Ni2Cu3 (space group C2/m) was studied in EAM (force field), where its lowest optical phonon at the zone centre (negative if imaginary) equals 130.0 cm⁻¹.